Within DFT (PBEsol), LiPd2Sn (space group Fm-3m, #225) is found to have a lowest optical phonon frequency at Γ (imaginary shown as negative) of 120.0 cm^-1.